DFT results

Task: estimate the r2SCAN+SOC result for RuZr5 (space group Cmmm).
Answer: heat of formation -0.21 eV atom⁻¹

Q: What does DFT-PBEsol give for WMo2H3 (space group Cmcm)?
A: The V/N is 8.6 A^3/atom.

Task: estimate the DFT (LDA) result for Ta6CN2 (space group P-31m).
Answer: density of electronic states g(E) within roughly 0.2 eV on either side of the Fermi level 0.314 states/eV per atom

Q: What does DFT-PBEsol give for In2NaI3 (space group Immm) (-4.5% (010) biaxial strain) (remark: without LO-TO splitting)?
A: The highest phonon wavenumber at q = 0 (without LO–TO splitting) is 176 cm^-1.

Task: estimate the MACE-MPA-0+D3(BJ) (machine-learned potential) result for AlLuIn2Se4S2 (space group P1).
Answer: V/N 23.0 A^3/atom

Q: What does DFT-PBEsol give for MnZnGa (space group P4/nmm)?
A: The lowest zone-center optical phonon frequency (negative if imaginary) is 100.0 cm^-1.

Task: estimate the r2SCAN+rVV10 result for GaRuGe (space group F-43m).
Answer: V/N 16.5 A^3/atom

Task: estimate the r2SCAN0 result for ZnAu2SiS4 (space group Pmn21) (-2.4% (001) biaxial strain).
Answer: computed lowest direct bandgap 3.507 eV